Calculated properties

Task: estimate the RPA@r2SCAN result for TaPt<sub>2</sub> (I4/mmm).
Answer: formation energy -0.81 eV atom⁻¹

Task: estimate the HSE06 result for SrBe2PAs (I4mm).
Answer: formation energy -0.75 eV atom⁻¹

Task: estimate the HSE06 result for NiAgCu<sub>2</sub> (P2/m) (remark: doubtful: it includes the strain energy of another functional's geometry).
Answer: formation energy 0.20 eV atom⁻¹

Q: What does LDA give for Hf<sub>2</sub>SnS<sub>3</sub>Se<sub>3</sub> (P3m1) (remark: doubtful: it includes the strain energy of another functional's geometry)?
A: The formation energy is -1.11 eV atom⁻¹.

Q: What does MACE-MPA-0 (machine-learned potential) give for HfTiAsP (P-6m2)?
A: The formation energy is -1.14 eV atom⁻¹.

Task: estimate the LDA result for ScLa<sub>2</sub>Zn<sub>3</sub> (P4/mmm).
Answer: formation energy -0.30 eV atom⁻¹

Q: What does PBEsol give for BAl5N4P2 (P3m1)?
A: The formation energy is -0.95 eV atom⁻¹.

Task: estimate the MACE-MPA-0 (machine-learned potential) result for TaFe2In (Fm-3m).
Answer: formation energy 0.02 eV atom⁻¹

Task: estimate the PBEsol result for Na<sub>2</sub>AgAsS<sub>4</sub> (I-4).
Answer: formation energy -0.54 eV atom⁻¹

Task: estimate the PBEsol result for TaNbW<sub>4</sub>Mo<sub>2</sub> (P-4m2).
Answer: formation energy -0.10 eV atom⁻¹

Task: estimate the BEEF-vdW result for Sr<sub>2</sub>MgCdAl<sub>8</sub> (Immm).
Answer: formation energy -0.10 eV atom⁻¹

Q: What does r2SCAN-L give for HfNb<sub>3</sub>CN<sub>3</sub> (P3m1) (remark: doubtful: it includes the strain energy of another functional's geometry)?
A: The formation energy is -1.25 eV atom⁻¹.

Q: What does LDA give for Ta<sub>3</sub>WSi<sub>2</sub> (Fmm2) (remark: doubtful: it includes the strain energy of another functional's geometry)?
A: The formation energy is -0.46 eV atom⁻¹.

Task: estimate the HSE06 result for Ga2Al5P4As3 (R3m) (remark: doubtful: it includes the strain energy of another functional's geometry).
Answer: formation energy -0.63 eV atom⁻¹

Q: What does r2SCAN give for magnesium zirconate (R-3c)?
A: The formation energy is -3.34 eV atom⁻¹.

Task: estimate the HSE06 result for Zr<sub>2</sub>Au<sub>3</sub>Ag (P4mm) (remark: doubtful: it includes the strain energy of another functional's geometry).
Answer: formation energy -0.47 eV atom⁻¹

Task: estimate the r2SCAN+D3(BJ) result for BeCu<sub>2</sub>SiS<sub>4</sub> (I-42m).
Answer: formation energy -0.76 eV atom⁻¹

Q: What does optB86b-vdW give for HfZrTa<sub>2</sub>N<sub>2</sub> (Imma) (remark: doubtful: it includes the strain energy of another functional's geometry)?
A: The formation energy is -1.28 eV atom⁻¹.

Task: estimate the r2SCAN result for Zr<sub>3</sub>O (P6<sub>3</sub>22).
Answer: formation energy -1.52 eV atom⁻¹

Task: estimate the r2SCAN+SOC result for VHf<sub>2</sub>NbC<sub>4</sub> (Cmmm) (remark: doubtful: it includes the strain energy of another functional's geometry).
Answer: formation energy -0.80 eV atom⁻¹

Q: What does PBEsol give for Cu<sub>2</sub>Al<sub>3</sub> (I4/mmm)?
A: The formation energy is -0.13 eV atom⁻¹.

Task: estimate the MACE-MPA-0 (machine-learned potential) result for LaYTl2S4 (P2/m).
Answer: formation energy -1.51 eV atom⁻¹

Task: estimate the BEEF-vdW result for Y3SbSe2 (Immm) (remark: doubtful: it includes the strain energy of another functional's geometry).
Answer: formation energy -1.54 eV atom⁻¹

Task: estimate the HSE06 result for ordered In<sub>0.25</sub>Al<sub>0.75</sub>P (P3m1).
Answer: formation energy -0.61 eV atom⁻¹